DFT results

The model's 2 O atoms bonded to two Hf and one Si in the amorphous SiO2 on the channel's upper face in a stack of HfO2/SiO2:N/Si(001) was studied in PBEsol on HSE06 geometries (remark: atoms' shifts narrowly missed their lab check; one small model of the interface), where its mean ΔEB(O 1s) (initial state, relative to mean EB inside amorphous SiO2 on the channel top surface) equals 0.14 eV, its lowest initial-state O 1s binding energy relative to its average within the amorphous SiO2 film on the top face of the channel equals -0.33 eV and its maximum O 1s BE shift without core-hole relaxation, w.r.t. the mean inside the a-SiO2 on the channel's top side equals 0.60 eV.

Cl_O–H_i in alpha-Al2O3 [R-3c, rhombohedral] (charge +2, atom: Al with 5 O at 1.81 to 2.02 Å and 1 Cl at 2.13 Å, 2.1 Å from the defect) was studied in r2SCAN, where its net Bader charge on Al in the ground state equals 2.50 e and its shift in the QTAIM atomic charge of Al from its value in the defect-free crystal equals -0.01 e.

C2H2 adsorbed on the Ni (111) facet was studied in detailed balance with unit sticking on r²SCAN+rVV10//rev-vdW-DF2 (remark: the same calculation in rev-vdW-DF2 missed its lab check on binding energies), where its log10 of the thermal desorption rate constant k_des in s⁻¹ at 200 °C equals -14.6, its log10 of the thermal desorption rate constant k_des in s⁻¹ at 300 °C equals -9.1 and its log10 of the thermal desorption rate constant k_des in s⁻¹ at 400 °C equals -5.3.

Within ωB97M-V//ωB97X-D3(BJ), the gas-phase dissociative electron attachment e⁻ + SnMeBr → SnBr⁻ + CH3 (remark: not checked against measurements) is found to have a 0 K thermochemical limit for the reaction of 0.97 eV.

Within r²SCAN on r²SCAN+rVV10 geometries, a freestanding (101)-oriented Hf0.5Zr0.5O2 thin film 8 cation layers thick, cut from the ferroelectric orthorhombic Pca2_1 phase ([001] polar axis, Hf and Zr on alternating atomic planes, H2O adsorbed on both surfaces at 3 per 37 Å² each) (remark: not checked against measurements) is found to have a total energy of the corresponding bulk phase relative to the bulk m-phase (P21/c) of 54.6 meV per cation.

A Bi atom (bonded to 3 N) of gaseous tris(dimethylamido)bismuth (Bi(NMe2)3) (isolated gas-phase molecule) was studied in r²SCAN on r²SCAN+rVV10 geometries, where its Bi Bader charge (ground state) equals 1.41 e and its Bi Bader charge (core-hole state, incl. hole charge) equals 1.67 e.

Within r²SCAN-D4//ωB97X-D3(BJ), the gas-phase dissociation Zn(OMe) → Zn + OCH3 (remark: not checked against measurements) is found to have a BDE(0 K) of 1.22 eV.

An S atom (bonded to C, and to Si of the surface) of intact adsorbed COS on bare CoSi2(111) slab whose topmost trilayer is Si–Co–Si (at a coverage of 0.91/nm²) was studied in RPBE ΔSCF on r²SCAN+rVV10 geometries (remark: its lab check passed, but had no case like this; at best metastable, as a reacted form is lower), where its S 2p3/2 core-level binding energy (CLBE, Fermi-level reference, aligned to one measured peak) equals 161.90 eV.

N2 adsorption on Si(100)-2×1 with a single H on each atom of every dimer (non-dissociative adsorption, θ = 0.85 nm⁻²) was studied in RPBE-D3//r²SCAN+rVV10 (remark: not checked against measurements), where its E_slab+ads − E_slab − E_ads,free equals -0.10 eV.

The reaction Hf(CH3CN)2* + 4 Cl* → Hf vacancy + HfCl4(CH3CN)2(g) at a top Hf atom (originally bonded to 4 O and 3 Cl) on chlorinated (-111) facet of m-HfO2 carrying 9.2 Cl per square nanometre (1.31 nm^2 surface supercell) was studied in rev-vdW-DF2//r²SCAN+rVV10 (remark: not checked against measurements; a state may be metastable; includes the strain of a crowded layer; may include a rearrangement of the surface), where its desorption energy (E_des) of the etch product equals 1.72 eV.

Within DD-RSH-CAM, the point defect Zn_i in α-AlF3 [R-3c, rhombohedral] is found to have a nearest-neighbour Zn–F distance, charge state +2 of 2.02 Å, a nearest-neighbour Zn–F distance, charge state +1 of 2.27 Å and a nearest-neighbour Zn–F distance, charge state 0 of 2.43 Å.

gaseous Ni(acac)Cl (acac: acetylacetonate) was studied in ωB97M-V//ωB97X-D3(BJ), where its multiplicity of the most stable spin state equals 3.

Th at the coincidence interface between Ir(111) and bilayer graphene (area per solute 0.83 nm², commensurate at 13:16 surface cells, twist angle of 13.9°, in-plane strains of -0.5% and -0.5% in the graphene) was studied in r²SCAN+rVV10 (remark: not checked against measurements; an idealized interface, with no sites tried inside the graphene), where its E_seg at the most favorable segregation site, relative to a substitutional site in bulk Ir (negative if bound) equals -5.03 eV.

The point defect Y_Ge in rutile GeO2 (lowest-energy configuration for each charge state) was studied in r2SCAN (remark: not checked against measurements), where its relaxation volume in charge state -1 with the Fermi level at the valence band maximum equals 16.7 Å^3, its relaxation volume ΔV_rel of the -1 charge state, Fermi energy at the conduction band edge equals 8.5 Å^3, its ∂E^f/∂ε_biax, (001) plane, tensile ε > 0, q = -1, EF = VBM equals -263 meV/% and its strain derivative of the defect formation energy under uniaxial tension along [100], charge state -1, Fermi level at the VBM equals -70 meV/%.

MoO2(acac)* → MoO2* + acac* on Mo(110) (acac: acetylacetonate) was studied in optB88-vdW//rev-vdW-DF2 (remark: this method puts whole depositions too far uphill), where its reaction energy E_rxn, non-interacting separate adsorbates equals -0.49 eV.

SiI3CH2CHCH2* on Si-terminated IrSi(011) (setting with b < a < c) was studied in r²SCAN+rVV10//rev-vdW-DF2 (remark: the same calculation in rev-vdW-DF2 missed its lab check), where its chemisorption or physisorption energy (negative if bound) equals -1.96 eV and its energy of formation from CH4(g), SiH4(g), HI(g) and H2(g) equals -0.88 eV.

Within DD-PBE0, interstitial fluorine in amorphous InGaZnO4 quenched at 3 K/ps (at a site where it rests at charge -1 as a fluoride ion, with F bonded to Zn at 2.05 Å, Zn at 2.20 Å, In at 2.31 Å, In at 2.51 Å, Fermi level at the conduction band minimum, against ½F2) (remark: a learned potential made the glass; not checked against measurements; one site in one model; includes a lasting rearrangement of the glass) is found to have a formation energy at charge -1 of -3.40 eV.

gaseous SiMeCl (name: chloro(methyl)silicon) was studied in binary-encounter-Bethe (BEB) theory on Hartree-Fock orbitals with an ωB97M-V threshold (remark: not checked against measurements), where its total ionization cross section at an incident electron energy of 10 eV equals 0.248 Å², its total ionization cross section at an incident electron energy of 12 eV equals 0.722 Å², its total ionization cross section at an incident electron energy of 15 eV equals 1.83 Å², its total ionization cross section at an incident electron energy of 20 eV equals 4.17 Å², its total ionization cross section at an incident electron energy of 30 eV equals 7.20 Å² and its total ionization cross section at an incident electron energy of 50 eV equals 9.37 Å².

One oxygen atom captured by a single vacancy in Co [Fm-3m, cubic] (ferromagnetic, O with 5 Co neighbors) was studied in PBEsol on rescaled RPBE geometries (remark: not checked against measurements), where its binding energy of interstitial oxygen to the vacancy excluding ZPE (positive for attraction) equals 1.05 eV and its vacancy trapping energy of interstitial oxygen (ZPE from RPBE, positive if trapping is favorable) equals 1.05 eV.

NiCl(ads) → Ni(ads) + Cl(ads) on mixed Al/Ni-terminated NiAl(110) was studied in optB88-vdW//rev-vdW-DF2 (remark: this method puts whole depositions too far uphill), where its reaction energy E_rxn, non-interacting separate adsorbates equals 0.42 eV.

Within r²SCAN on HSE06 geometries, a vacancy of Ga in zinc-blende GaP [F-43m] (charge -2, spin 1/2, about C3v symmetry, nucleus: P with 4 Ga at 2.36 to 2.39 Å, 3.83 Å from the atom with the most spin, mean of 3 alike) (remark: the isotropic part lacks core polarization) is found to have an A_iso(³¹P) of 50.1 MHz and a dipolar ³¹P hyperfine coupling T (A∥ = A_iso + 2T) of 16.5 MHz.

Within rev-vdW-DF2//r²SCAN+rVV10, the removal of one surface atom as PCl3(g) on initially clean InP(110) after adsorption of 2.7 Cl atoms per nm² (1.47 nm^2 surface supercell) (remark: not checked against measurements; a rebuilt layer, which a real surface needn't reach; an upper bound) is found to have a lowest-energy removal cost among the sites examined, any ligands taken off the surface of 3.93 eV.

Within HSE06 on r²SCAN geometries, a Zn atom (neighbours O at 1.93, 1.93 and 1.93 Å; nearest metal In at 2.95 Å; 1.82 Å from the defect) at an O vacancy (charge +1; the missing O was bonded to 3 In and 1 Zn; nearest metals Zn at 1.8 Å, In at 2.1 Å, In at 2.1 Å, In at 2.9 Å and In at 3.1 Å) in amorphous In-Zn-O with In:Zn = 1:1 (remark: a learned potential made the glass; it may ionize in a larger cell; this form is never the stable one in HSE06) is found to have a Ns↑ − Ns↓ in the atom's PAW sphere of 0.033 electrons, an on-site p spin magnetisation within the PAW radius of 0.041 electrons and a spin-up minus spin-down d occupation in the atom's PAW sphere of 0.011 electrons.

the gas-phase reaction Hf(CH3)2Cp2 + cyclo[OSiH2OSiH2] → Hf(OSiH2OSiH2CH3)(CH3)Cp2 (second reactant: a molecular model of a siloxane ring of two Si; surface modeled: silica) was studied in ωB97M-V//ωB97X-D3(BJ), where its transmission coefficient κ (Eckart tunneling, highest TS, 100 °C) equals 1, its transmission coefficient κ (Eckart tunneling, highest TS, 200 °C) equals 1, its transmission coefficient κ (Eckart tunneling, highest TS, 300 °C) equals 1 and its transmission coefficient κ (Eckart tunneling, highest TS, 400 °C) equals 1.